Simulation summary

SrThBr<sub>6</sub>, S replacing Br (next to 2 Th) in a sheet, site fraction 1/24 / hybrid DFT (HSE06) / ionisation energy: 7.35 eV
MgSc<sub>2</sub>Zn in No. 99, Al replacing Zn, site fraction 1/8 / DFT (r2SCAN) / lattice constant a: 3.158 Å / lattice parameter c: 8.474 Å / mean dopant–neighbour distance over the 12 closest atoms: 2.980 Å / ΔV/V (per-atom volumes): 0.242 %
In<sub>2</sub>PAs in No. 6, neutral As vacancy (site 1 of 3), 24 atoms per supercell / r2SCAN+rVV10 / calculated E<sub>gap</sub> (HOMO-LUMO): 0.000 eV
InSnSb<sub>2</sub> in No. 166, Mg replacing In, site fraction 1/7 / SOGGA (remark: doubtful: it includes the strain energy of another functional's geometry) / ΔE<sub>sub</sub>: -0.19 eV
Ba4FeBi3O12 in Im-3m / hybrid DFT (HSE06) (remark: doubtful) / electronic DOS in a window of about ±0.4 eV centered on the Fermi energy: 0.091 states/eV per atom / spin polarisation of the electronic states near the Fermi level: -23.38 %
alpha-PbO2-type GeO2 in Pbcn, Se substituting for O, 1 in 16 / hybrid DFT (HSE06) (remark: doubtful: it includes the strain energy of another functional's geometry) / ΔE<sub>sub</sub>: 6.95 eV
Co<sub>3</sub>Si in No. 139 / optB86b-vdW / net spin moment: 0.60 μB per atom
GaAl<sub>2</sub>As<sub>3</sub> in No. 36, neutral As vacancy (next to 3 Al and 1 Ga), supercell size: 72 atoms, reference: pure elements / DFT (r2SCAN) (remark: doubtful) / formation enthalpy: 4.26 eV
VFeGa in No. 107, (110)-oriented surface, thickness t = 6.0 Å / DFT (r2SCAN) / electronic DOS in a window of about ±0.2 eV centered on the Fermi energy: 1.059 states/eV per atom
Sr<sub>2</sub>GeO<sub>4</sub> in No. 11, (010)-oriented surface, thickness t = 14.6 Å / DFT (PBEsol) / ionisation energy: 5.89 eV
Pb<sub>2</sub>CdS<sub>3</sub> in No. 63, (001)-oriented surface, thickness t = 8.7 Å / DFT (r2SCAN) / specific surface energy: 0.27 J m⁻²
W3Mo2Ni in Amm2, (010) surface, 9.7 Å film / DFT (r2SCAN) / mean NN distance: 2.536 Å / vertical distance between the film's topmost and bottommost nuclei: 7.949 Å / separation of the closest pair of atoms: 2.406 Å
TaNbP<sub>2</sub> in No. 7 / SevenNet-l3i5+D3(BJ) (machine-learned potential) / bulk modulus: 200 GPa
SrHfO<sub>3</sub> in No. 127 / SevenNet-0 (machine-learned potential) / V/N: 14.0 Å3/atom
BaPdSbO6 in P312, (11-20) surface, 5.3 Å film / mBEEF (remark: doubtful: it includes the strain energy of another functional's geometry) / specific surface energy: 1.00 J m⁻²
A15 Ti<sub>3</sub>Au, Hf replacing Au, site fraction 1/8 / DFT (r2SCAN) / ΔE<sub>sub</sub>: 2.75 eV
Ti5Ge3 in P-31m / r2SCAN+SOC / electronic DOS in a window of about ±0.4 eV centered on the Fermi energy: 0.676 states/eV per atom
Hf<sub>3</sub>Ir<sub>3</sub>GaGe<sub>2</sub> in No. 189, (10-10)-oriented surface, thickness t = 11.3 Å / DFT (PBEsol) / electronic DOS in a window of about ±0.2 eV centered on the Fermi energy: 0.592 states/eV per atom
Sc3Cu3SiGe2 in P-62m, (10-10) surface, 11.1 Å film / DFT (r2SCAN) / mean NN distance: 2.568 Å / vertical distance between the film's topmost and bottommost nuclei: 10.11 Å / separation of the closest pair of atoms: 2.438 Å
CaPt<sub>2</sub>AlGe in No. 129 / PET-OMat-S (machine-learned potential) / c<sub>44</sub>: 40.33 GPa / VRH Poisson's ratio: 0.377
Au<sub>3</sub>Ag<sub>8</sub> in No. 12, (100)-oriented surface, thickness t = 4.4 Å / HISS (remark: doubtful) / electronic DOS in a window of about ±0.2 eV centered on the Fermi energy: 0.273 states/eV per atom
RuRhAl<sub>12</sub> in No. 38, neutral Rh antisite on the Ru site, 56 atoms per supercell / DFT (r2SCAN) / average outward movement of the atoms coordinating the defect site: 0.011 Å / greatest distance moved by any host atom: 0.043 Å
Cd<sub>11</sub>RuTe<sub>12</sub> in No. 5 / WC / largest atomic spin magnetic moment: 1.294 Bohr magnetons
MnTiF<sub>6</sub> in No. 225, (001)-oriented surface, thickness t = 4.0 Å / DFT (r2SCAN) / ionisation energy: 7.05 eV